First-principles data

[LAK on r2SCAN geometries] amorphous InGaZnO4 cooled from the melt at 270 K/ps, Ga atom (bonded to 4 O at 1.80 to 1.89 Å) (the lower in coupling of 2 such), sample 2, generated by quenching, no defect introduced (remark: such values missed their lab check; a learned potential made the glass): C_Q (e²qQ/h) of ⁷¹Ga = 15.9 MHz